DFT results

When L10 TiAl(111) roughened by 0.5 monolayer of its own atoms on random lattice sites (mean of 2 samples, 111 Å² surface cell) is calculated with DFT-r2SCAN (remark: not checked against measurements; a lower electronic state was found but not used), the k∥-conserving fraction of electron reflection is 0.25 and the electron band-switching probability on reflection is 0.07.
We ran DFT-r2SCAN on bcc Mo(211) roughened by 0.5 monolayer of its own atoms on random lattice sites (mean of 2 samples, 146 Å² surface cell) (remark: not checked against measurements) and found that its k∥-conserving fraction of electron reflection is 0.34 and its electron band-switching probability on reflection is 0.44.
We ran DFT-r2SCAN on Al₃Li(111) (AuCu3 structure type) with 1 O_ads per cell (in-plane cell area 111 Å²) (remark: not checked against measurements) and found that its k∥-conserving fraction of electron reflection is 0.75 and its electron band-switching probability on reflection is 0.37.
We ran DFT-r2SCAN on hcp Ru(0001) with one adsorbed Ta atom per cell (101 Å² surface cell) (remark: not checked against measurements) and found that its k∥-conserving fraction of electron reflection is 0.57 and its electron band-switching probability on reflection is 0.35.
When Cl/Rh(100) (fcc Rh) at 4.3 Cl atoms/nm² after random deposition and annealing (mean of 2 realizations, slab cross-section 116 Å²) is calculated with DFT-r2SCAN (remark: not checked against measurements), the k∥-conserving fraction of electron reflection is 0.39 and the electron band-switching probability on reflection is 0.45.
When L12 Al3Lu(111) under a thin melt-quenched TiN layer (layer of 43 atoms per nm², mean of 2 samples, 120 Å² surface cell) is calculated with DFT-r2SCAN (remark: not checked against measurements; a learned potential made the layer; so thin a layer can crystallize, which makes the result depend on the cell), the k∥-conserving fraction of electron reflection is 0.36 and the electron band-switching probability on reflection is 0.41.
We ran DFT-r2SCAN on fcc Ir(111) surface covered by a thin TaN layer quenched from the melt (layer atom density 45 per nm², sample mean (N = 2), simulation cell area 102 Å²) (remark: not checked against measurements; a learned potential made the layer) and found that its k∥-conserving fraction of electron reflection is 0.47 and its electron band-switching probability on reflection is 0.44.
When D022 Al3Ti(112) with 8.2 O atoms per nm², deposited at random and annealed (mean of 2 realizations, slab cross-section 110 Å²) is calculated with DFT-r2SCAN (remark: not checked against measurements), the k∥-conserving fraction of electron reflection is 0.35 and the electron band-switching probability on reflection is 0.40.
When Si-terminated fluorite NiSi2(111) with one adsorbed Ni atom per cell (cut with its top layer 0.78 Å above the next (Ni) layer, 151 Å² surface cell) is calculated with DFT-r2SCAN (remark: not checked against measurements), the k∥-conserving fraction of electron reflection is 0.94 and the electron band-switching probability on reflection is 0.24.
We ran DFT-r2SCAN on Ti adatom on bcc W(100), one per surface cell (in-plane cell area 161 Å²) (remark: not checked against measurements; the bare face reconstructs in this cell) and found that its k∥-conserving fraction of electron reflection is 0.68 and its electron band-switching probability on reflection is 0.33.
We ran DFT-r2SCAN on Mo/Si-terminated A15 Mo3Si(100) with a flat, clean surface (in-plane cell area 95 Å²) (remark: not checked against measurements) and found that its k∥-conserving fraction of electron reflection is 1 and its electron band-switching probability on reflection is 0.34.
When ideal flat RhAl(110) surface in the CsCl-type phase, free of adsorbates (in-plane cell area 100 Å²) is calculated with DFT-r2SCAN (remark: not checked against measurements), the k∥-conserving fraction of electron reflection is 1 and the electron band-switching probability on reflection is 0.02.
We ran DFT-r2SCAN on (110)-oriented AuAl₂ (calcium fluoride structure) with adsorbed carbon at one atom per surface cell (in-plane cell area 153 Å²) (remark: not checked against measurements; the bare face reconstructs in this cell) and found that its k∥-conserving fraction of electron reflection is 0.48 and its electron band-switching probability on reflection is 0.40.
When Si-terminated C54 TiSi2(010) roughened by a half-monolayer strip of its own atoms between two straight steps (cut with its top layer 0.72 Å above the next (Ti) layer, steps about 12.8 Å apart, 122 Å² surface cell, with a the shortest axis and c the longest) is calculated with DFT-r2SCAN (remark: not checked against measurements; the bare face reconstructs in this cell), the k∥-conserving fraction of electron reflection is 0.38 and the electron band-switching probability on reflection is 0.45.
When CsCl-type IrAl(110) with one surface Al vacancy per cell (in-plane cell area 101 Å²) is calculated with DFT-r2SCAN (remark: not checked against measurements; a wider cell would probably scatter more), the k∥-conserving fraction of electron reflection is 0.85 and the electron band-switching probability on reflection is 0.11.
When D513 Ni2Al3(11-20) with a flat, clean surface (in-plane cell area 135 Å²) is calculated with DFT-r2SCAN (remark: not checked against measurements), the k∥-conserving fraction of electron reflection is 1 and the electron band-switching probability on reflection is 0.14.
We ran DFT-r2SCAN on MnP-type NiSi(010) with one Si adatom per surface cell (in-plane cell area 114 Å²) (remark: not checked against measurements) and found that its k∥-conserving fraction of electron reflection is 0.42 and its electron band-switching probability on reflection is 0.60.
When fcc Rh(100) surface covered by a thin SiOCH layer quenched from the melt (layer atom density 47 per nm², sample mean (N = 2), simulation cell area 116 Å²) is calculated with DFT-r2SCAN (remark: not checked against measurements; a learned potential made the layer), the k∥-conserving fraction of electron reflection is 0.41 and the electron band-switching probability on reflection is 0.43.
We ran DFT-r2SCAN on P-3m1 Pt2Al3(01-12) under a thin melt-quenched TiN layer (layer atom density 44 per nm², sample mean (N = 2), simulation cell area 151 Å²) (remark: not checked against measurements; a learned potential made the layer; so thin a layer can crystallize, which makes the result depend on the cell) and found that its k∥-conserving fraction of electron reflection is 0.50 and its electron band-switching probability on reflection is 0.57.
We ran DFT-r2SCAN on ideal flat Ru₂Al₃(110) surface in the Os₂Al₃-type phase, free of adsorbates (in-plane cell area 155 Å²) (remark: not checked against measurements) and found that its k∥-conserving fraction of electron reflection is 1 and its electron band-switching probability on reflection is 0.40.
We ran DFT-r2SCAN on CsCl-type RuAl(110) with 4.0 O atoms/nm², randomly deposited and annealed (mean of 2 realizations, slab cross-section 101 Å²) (remark: not checked against measurements) and found that its k∥-conserving fraction of electron reflection is 0.47 and its electron band-switching probability on reflection is 0.45.
We ran DFT-r2SCAN on Pnma Rh2Si(010) with one adsorbed H atom per cell (in-plane cell area 80 Å²) (remark: not checked against measurements; a wider cell would probably scatter more) and found that its k∥-conserving fraction of electron reflection is 0.83 and its electron band-switching probability on reflection is 0.43.
We ran DFT-r2SCAN on D513 Cu2Al3(11-20) under a thin melt-quenched TiN layer (layer atom density 44 per nm², sample mean (N = 2), simulation cell area 142 Å²) (remark: not checked against measurements; a learned potential made the layer; so thin a layer can crystallize, which makes the result depend on the cell; a wider cell would probably scatter more) and found that its k∥-conserving fraction of electron reflection is 0.43 and its electron band-switching probability on reflection is 0.31.
When fcc Ir(111) with a flat, clean surface (102 Å² surface cell) is calculated with DFT-r2SCAN (remark: not checked against measurements), the k∥-conserving fraction of electron reflection is 1 and the electron band-switching probability on reflection is 0.39.